DFT results

Crystal & Symmetry & System & Theory & Remark & Result \\
\hline
AlBAs2 & C2/m & (110) surface, 10.5 Å film & PBE & - & mean distance to the nearest neighbour 2.077 Å; distance between the film's outermost nuclei 10.06 Å; shortest distance between two atoms 1.934 Å \\
15R-zinc(II) sulfide & - & (112̄0)-oriented surface, 3.8 Å slab & PBE & - & mean distance to the nearest neighbour 2.264 Å; distance between the film's outermost nuclei 2.234 Å; shortest distance between two atoms 2.263 Å \\
In2Al2N3P & Cm & (010) surface, 7.0 Å film & PBEsol & - & mean distance to the nearest neighbour 1.962 Å; distance between the film's outermost nuclei 6.372 Å; shortest distance between two atoms 1.793 Å \\
NiWO4 & P2/c & (001) surface, 9.7 Å film & LDA & doubtful & mean distance to the nearest neighbour 1.828 Å; shortest distance between two atoms 1.745 Å \\
HfS₈Sn₃ & C2/m & 2D slab, 2-layer & r2SCAN+D3(BJ) & - & mean distance to the nearest neighbour 2.555 Å; height between the outermost atoms 8.921 Å; mean spacing of the layers 5.975 Å \\
FeB-type TiSi & Pnma & (010) surface, 7.3 Å film & PBE & - & mean distance to the nearest neighbour 2.456 Å; distance between the film's outermost nuclei 5.681 Å; shortest distance between two atoms 2.368 Å \\
C₃NbTaTi & P3m1 & (112̄0)-oriented surface, 7.7 Å slab & LDA & - & mean distance to the nearest neighbour 2.098 Å; distance between the film's outermost nuclei 6.234 Å; shortest distance between two atoms 2.017 Å \\
CuPt-ordered AlAs₂Ga & R3m & (112̄0)-oriented surface, 8.0 Å slab & LDA & - & mean distance to the nearest neighbour 2.421 Å; distance between the film's outermost nuclei 6.492 Å; shortest distance between two atoms 2.409 Å \\